Calculated properties

At the PET-OMat-S (machine-learned potential) level, RuFeP2 (space group P21/m) (+1% biaxial strain in the (001) plane) shows an energy relative to the unstrained cell of 2.722 meV/atom and a mean in-plane stress, positive in tension of 3.436 GPa. According to r2SCAN, trigonal Ti$_3$Ru$_4$Ni$_2$Al$_3$ (space group P3m1) has a volume of 13.4 Å³/atom.